r2SCAN meta-GGA gives CaSrSb (space group I4/mmm, No. 139) a formation energy of -1.12 eV/atom.

r2SCAN meta-GGA gives Sc7Zr3Si6 (space group Amm2) a volume of 19.4 Å³/atom.

r2SCAN meta-GGA gives trinickel phosphide (space group R3, No. 146) an energy above competing phases of 108 meV/atom and a states at Fermi level of 0.57 per eV per atom.

r2SCAN meta-GGA gives C15 Au2Na a phonon-limited resistivity at 300 K along the best direction in r2SCAN of 10.88 μΩ cm, a ratio of the highest to the lowest resistivity by direction in r2SCAN of 1, a phonon-limited resistivity at 77 K by Ziman's formula in r2SCAN of 2.44 μΩ cm, a rise of the phonon-limited resistivity with temperature at 300 K in r2SCAN of 0.34 % per K, a Drude lifetime of the electrons at 300 K in r2SCAN of 13.3 fs and a plasma energy in r2SCAN of 5.81 eV.

r2SCAN meta-GGA predicts that Cu3CaK2Sb3 (space group P63/mcm, No. 193) has a difference between the highest and the lowest plasma frequency of 4.40 eV.

r2SCAN meta-GGA gives Cu2PbO2 (space group C2/c, No. 15) a density of 8.09 g/cm³, an energy above competing phases of 11 meV/atom and a cohesive energy of 4.05 eV/atom.

r2SCAN meta-GGA predicts that ScNi2Si3 (space group I4/mmm) has a density of 4.86 g/cm³, an energy above competing phases of 12 meV/atom and a states at Fermi level of 0.37 per eV per atom.

r²SCAN+rVV10 predicts that CaBeSi (space group I41md) has a density of 2.29 g/cm³, a cohesive energy of 3.97 eV/atom and a states at Fermi level of 0.337 per eV per atom.

r2SCAN meta-GGA predicts that β-strontium carbodiimide (remark: without LO-TO splitting) has a highest zone-center phonon frequency of 2041 cm-1.

r2SCAN meta-GGA gives Lu2PBr (space group R-3m) a density of 8.33 g/cm³, a cohesive energy of 4.80 eV/atom and a states at Fermi level of 0.319 per eV per atom.

Boltzmann transport at a constant relaxation time (r²SCAN's bands fitted to HSE06's, with spin-orbit coupling) predicts that Ni3Cs2S4 (space group Fmmm, No. 69) (temperature: 600, bands: hse06, doping: 21) has a Seebeck coefficient with 10²¹ holes per cm³ at 600 K from the bands alone of 114 μV/K, a conductivity mass with 10²¹ holes per cm³ at 600 K of 1.47 mₑ, a complexity factor with 10²¹ holes per cm³ at 600 K of 1.7, a peak power factor with holes at 600 K for 10 fs of 28.6 μW/(cm K²), a peak power factor with holes at 600 K for 10 fs along the best axis of 42.8 μW/(cm K²) and a ratio of the best axis's peak power factor with holes at 600 K to the worst axis's at that doping of 651.7.

AMSET (r²SCAN's bands fitted to HSE06's, with spin-orbit coupling) gives Al2MgSe4 (space group R-3m, No. 166) a Seebeck coefficient with 10¹⁹ holes per cm³ at 300 K by AMSET of 301 μV/K and a rate at which polar phonons scatter holes in the pure crystal at 300 K of 55.3 per ps.

r2SCAN meta-GGA gives LiSrN (space group Pnma) (remark: without LO-TO splitting) a highest zone-center phonon frequency of 590 cm-1.

r2SCAN meta-GGA gives RuNiNa2As2 (space group P4/nmm, No. 129) a density of 5.32 g/cm³, an energy above competing phases of 7 meV/atom, a cohesive energy of 3.60 eV/atom and a states at Fermi level of 0.53 per eV per atom.

r²SCAN+rVV10, for the best-conducting or the mean polarisation predicts that PbTaS2 (space group P63/mmc) (remark: above a zero of ε1 at 1.87 eV that is too damped to count) has an energy of the lowest plasmon for the best-conducting or the mean polarisation of 18.98 eV.

r²SCAN+rVV10 predicts that CuSrGe (space group P63/mmc, No. 194) has a volume of 23.0 Å³/atom.

HSE06 hybrid DFT gives SrTl2O2 (space group R-3m, No. 166) a net magnetic moment of 0.00 μB/atom.

r2SCAN meta-GGA predicts that PbInRh3S2 (space group R-3m, No. 166) has a density of 8.96 g/cm³, a cohesive energy of 4.50 eV/atom and a states at Fermi level of 0.025 per eV per atom.

r²SCAN+U predicts that RhFeLa2O6 (space group R-3, No. 148) has a volume of 12.3 Å³/atom.

r2SCAN meta-GGA gives SrP3 (space group C2/m) a density-of-states mass of the electrons of 0.57 mₑ, an electron mass in the lightest direction of 0.21 mₑ, an electron mass in the heaviest direction of 1.34 mₑ, an electrons' distance to the next band at their edge of 0.81 eV, a density-of-states mass of the holes of 1.92 mₑ and a hole mass in the lightest direction of 0.25 mₑ.

DFT-LDA predicts that Rb2CdTiO4 (space group I-4) has a volume of 17.3 Å³/atom.

r²SCAN+rVV10 gives Al2K2As2O7 (space group P-3m1, No. 164) a formation energy of -2.36 eV/atom.

r2SCAN meta-GGA predicts that Zn2B2O5 (space group P-1, No. 2) has a net magnetic moment of 0.00 μB/atom.

r²SCAN's bands fitted to HSE06's (with spin-orbit coupling) predicts that SnKGeH (space group P3m1, No. 156) (temperature: 300, bands: hse06, carriers: electrons, doping: 19) has a band gap of the bands used, in HSE06 with spin-orbit coupling of 0.85 eV.